DFT results

| compound | symmetry | system | theory | remark | result | observed |
|---|---|---|---|---|---|---|
| HfTiS2Se2 | P3m1, no. 156 | - | rev-vdW-DF2 | - | computed HOMO-LUMO energy gap ΔEHL 0.000 eV | - |
| TaMo | Cmmm, no. 65 | (100) slab, 8.0 Å thick | DFT (PBEsol) | - | E_vac − EF 3.99 eV | - |
| TiAsCl | P3m1, no. 156 | nanosheet, thickness of 2 layers | HSEsol | doubtful | EA 4.15 eV | - |
| Ga2AsSb | P3m1, no. 156 | (11-20) slab, 4.2 Å thick | DFT (r2SCAN) | - | computed bandgap energy 1.77 eV | bulk GaAs0.5Sb0.5 (alloy, F-43m): band gap = 0.81 eV |
| TaNb2Se6 | C2/m | - | PBE+D3(BJ) | - | average DOS within approximately ±0.2 eV of the Fermi level 0.441 states/eV per atom | - |
| Mo4S3Se5 | Pm, no. 6 | - | rev-vdW-DF2 | - | hole effective mass mh* harmonically averaged over directions 0.942 m_0 | - |
| ZrSiC2 | R3m, no. 160 | (11-20) slab, 8.3 Å thick | DFT (PBE) | - | EA 2.92 eV | - |
| Sr2ZrTiO6 | Fm-3m, no. 225 | - | DFT (PBE) | - | computed bandgap energy 2.45 eV | - |
| Zn3CdAs8 | C222, no. 21 | neutral cadmium-on-zinc antisite defect (site 2 of 2), 24-atom supercell, elemental reference states | PET-OMat-S (machine-learned potential) | - | defect formation energy 0.12 eV | - |
| SnPtSe4 | P2/m, no. 10 | nanosheet, number of layers: 1 | PBE+D3(BJ) | - | valence band maximum below the vacuum level 5.44 eV | - |
| PbSnSTe | R3m | neutral Te vacancy, 28-atom cell, from the pure elements | DFT (PBEsol) | doubtful | defect formation energy 1.47 eV | - |
| LiSi2N3 | Cmc21, no. 36 | (110) slab, 4.6 Å thick | DFT-LDA | - | valence band maximum below the vacuum level 5.55 eV | - |
| MgZn3Sn2Si2O12 | R3, no. 146 | - | DFT (PBEsol) | - | ΔEf -2.06 eV per atom | - |
| Ta3CN2 | Cm, no. 8 | phosphorus-on-nitrogen substitution (site 1 of 2), 1 out of 12 | DFT (PBE) | doubtful: it includes the strain energy of another functional's geometry | energy of substitution 2.49 eV | - |
| ZrTaTe4 | P-3m1, no. 164 | niobium-on-tantalum substitution, 1 out of 4 | PET-OMat-S (machine-learned potential) | doubtful: it includes the strain energy of another functional's geometry | energy of substitution -0.31 eV | - |
| LaCoSi | - | (100) film, about 8 Å thick (on the ordered crystal's own axes) | DFT (PBEsol) | - | lattice parameter a 3.994 Å; lattice constant b 7.178 Å; avg. NN distance rNN 2.437 Å; geometric thickness (center to center of the outermost atoms) 6.333 Å | - |